- Au2NiAs2 in P-3m1, no. 164: r2SCAN+rVV10 net moment 0.00 μB per atom
- Mn3CdN in Pm-3m, double counting: fixed, kelvin: 600: r2SCAN+DMFT at 600 K with a fixed double counting magnetic ions' share of the states at the poorer edge of the gap by DMFT, taken as 0 if there is no gap or a wide band sets it 0.00 %
- GeTeSe4 in P21/m: r2SCAN+rVV10 volume 27.2 Å³ per atom
- calcite-type vanadium borate, gap: own, wavelength: 589, thickness: 500: r2SCAN+U with independent particles and r2SCAN+U's gap, where absorption reaches 1 per μm (remark: by direct transitions alone, 0.54 eV above the indirect gap) photon energy at which absorption reaches 1 per μm 1.67 eV